Crystal, System, Method, Remark, Result
C_O with added H near the a-SiO2/a-InGaZnO4 interface, distance from interface 2 into the amorphous InGaZnO4: 2.5 Å, HSE, one site in one model; one charge is only metastable; the glass itself may hold the carrier; includes a wider rearrangement of the stack; an unsure charge correction; this method missed its lab check, transition level above valence band of amorphous InGaZnO4 (+3/+2) 2.92 eV
"O vacancy with 2 of its neighboring O swapped for 2 N, near the a-Al2O3/a-InGaZnO4 interface", distance from interface 1 into the amorphous InGaZnO4: 0.2 Å, HSE, one site in one model; one charge is only metastable; involves a charge at which two N have bonded as N2 or its anion; the defect moves or rebonds away from this site; includes a wider rearrangement of the stack; an unsure charge correction; this method missed its lab check, transition level above valence band of amorphous InGaZnO4 (+3/+2) 3.01 eV; transition level above valence band of amorphous InGaZnO4 (+3/0) 2.69 eV; transition level above valence band of amorphous InGaZnO4 (+2/+1) 3.22 eV
oxygen-vacancy–sulfur complex near the interface of an amorphous HfO2 film on amorphous InGaZnO4, distance from interface 1 into the amorphous HfO2: 0.0 Å, r²SCAN, one site in one model; the glass itself may hold the carrier; the defect moves or rebonds away from this site; includes a wider rearrangement of the stack; the same calculation in HSE06 missed its lab check, transition level above valence band of amorphous InGaZnO4 (+6/+4) 1.40 eV; transition level above valence band of amorphous InGaZnO4 (+6/0) 1.47 eV